Calculated properties

Calculations on the (11-20) trigonal LiTiTe2 surface (#164) (9.7 Å film) with DFT-r2SCAN yield a work function of 4.66 eV.

With r2SCAN+rVV10, we obtain for the (11-20) rhombohedral CoPdGe2Si2 surface (#160) (4.0 Å film) a work function of 4.62 eV.

Calculations on the (001) monoclinic Ti5O2 surface (#15) (5.4 Å film) with DFT (LDA) yield a work function of 3.14 eV.

Calculations on the (110) surface of Sc3Rh2Al (P4/mmm) (4.6 Å film) with DFT-r2SCAN yield a work function of 3.66 eV.

Calculations on the (100) orthorhombic Sc2Pt5Zn surface (#55) (13.9 Å film) with HSEsol yield a work function of 4.10 eV.

Calculations on the (001) surface of AgAl (Pmmn) (14.2 Å film) with DFT-PBEsol yield a work function of 4.15 eV.

Calculations on the (100) surface of TiPtNiZn (I-4m2) (7.6 Å film) with DFT (LDA) yield a work function of 4.75 eV.

Calculations on the (110) tetragonal Mg5AgIn4 surface (#123) (4.6 Å film) with DFT-r2SCAN (remark: doubtful) yield a work function of 3.89 eV.

With DFT-HSE06, we obtain for the (11-20) rhombohedral Zr2ZnN surface (#166) (8.1 Å film) a work function of 3.09 eV.

With DFT-HSE06, we obtain for a film with its surfaces parallel to the (10-10) planes of CrPdP (about 11 Å thick) a work function of 4.41 eV.

Calculations on the (110) surface of Ca4YIn5 (P4/mmm) (10.7 Å film) with r2SCAN+D3(BJ)+SOC yield a work function of 3.36 eV.

With DFT-r2SCAN, we obtain for the (10-10) hexagonal Ti3Ir2Ge3 surface (#189) (18.3 Å film) a work function of 4.64 eV.

Calculations on the (100) surface of β-MoB (Cmcm) (9.4 Å film) with DFT-PBEsol yield a work function of 4.46 eV.

Calculations on the (11-20) hexagonal HfNiP surface (#194) (7.4 Å film) with DFT (LDA) yield a work function of 4.36 eV.

Calculations on the (100) orthorhombic WSi2C3 surface (#44) (9.1 Å film) with r2SCAN+SOC yield a work function of 4.76 eV.

Calculations on the (100) surface of ZrMnGe2 (P4/nmm) (11.2 Å film) with HISS yield a work function of 4.35 eV.